Computed values

* GaSnBi in I4mm, #107, (100) in-plane biaxial strain of +1%: DFT (PBEsol) calculated band gap 0.0 eV
* Ag2PdO2 in Immm, #71, (010) in-plane biaxial strain of -1%: DFT (r2SCAN) calculated band gap 0.3 eV